Calculated properties

## FrZnBi(11-20) surface in P-6m2, No. 187, d_slab = 4.7 Å
r2SCAN meta-GGA results
calculated E_g (direct): 1.286 eV

## indium niobate in P2/c, No. 13, Cu atom occupying an In lattice site, doped with 25% copper
DFT (PBEsol) results
cell spin magnetic moment: 2 Bohr magnetons
max. atomic spin moment m_s: 0.908 Bohr magnetons

## TiGa₆ in P6₃/mmc, No. 194, neutral Ga antisite on the Ti site, supercell size: 28 atoms
HSE06 hybrid DFT results
density of states N(E) averaged over approximately E_F ± 0.4 eV: 0.295 states/eV per atom

## Ti₂NbSi₆(001) surface in C222, No. 21, d_slab = 19.7 Å
r²SCAN+D3(BJ) results
calculated bandgap energy: 0.0 eV

## In₇GaP₄As₄ in Pmm2, No. 25, neutral In antisite on the P site (next to 1 Ga and 3 In), supercell size: 32 atoms
r2SCAN meta-GGA results
calculated HOMO-LUMO energy gap ΔE_HL: 0.000 eV

## HfZrIn2N4 in Imma
BEEF-vdW results
density of states N(E) averaged over approximately E_F ± 0.4 eV: 0.187 states/eV per atom

## RuWO₅(110) surface in Pmma, No. 51, d_slab = 6.7 Å
r2SCAN meta-GGA results
density of states N(E) averaged over approximately E_F ± 0.2 eV: 0.283 states/eV per atom

## Cs₂RbK₂CuSb₂ in R-3m, No. 166, neutral Rb vacancy, supercell size: 32 atoms
vdW-DF2 results
cell spin magnetic moment: 0.995 Bohr magnetons
max. atomic spin moment m_s: 0.035 Bohr magnetons

## hexagonal Mn3Ge in P63/mmc
DFT (PBEsol) results
E_f: -0.1 eV atom⁻¹

## Ta₂Ru(001) surface in I4/mmm, No. 139, d_slab = 19.3 Å
HISS+SOC results
work function Φ: 4.2 eV

## NpAl2 in Fd-3m
DFT (PBEsol) results
density of states N(E) averaged over approximately E_F ± 0.4 eV: 1.913 states/eV per atom
electron spin polarization in an energy window around E_F: 68.00 %
max. atomic spin moment m_s: 3.827 Bohr magnetons
measured: ordered moment 1.5 μB (cubic Laves phase (MgCu2 type), for Np, neutron diffraction or Mössbauer)

## Pt₂CuZn(11-20) surface in R-3m, No. 166, d_slab = 6.9 Å
r2SCAN meta-GGA results
work function Φ: 4.7 eV

## YScTe in P4/nmm, (100) surface, 10.5 Å film
HSE06 hybrid DFT results
remark: doubtful: it includes the strain energy of another functional's geometry
surface formation energy: 0.9 J/m²

## Sc₃RuAl₂ in P4/mmm, No. 123, neutral Sc antisite on the Ru site, supercell size: 24 atoms, reference: pure elements
DFT-LDA results
remark: doubtful: it includes the strain energy of another functional's geometry
E_form: 1.9 eV

## Pb₂Sn₂HgS₅ in Cm, No. 8
DFT (PBEsol) results
E_f: -0.4 eV atom⁻¹

## V6Cr5Al in Immm, Fe substituting for V (next to 2 Al, 6 Cr and 6 V), 16.7% Fe
AM05 results
density of states N(E) averaged over approximately E_F ± 0.4 eV: 0.874 states/eV per atom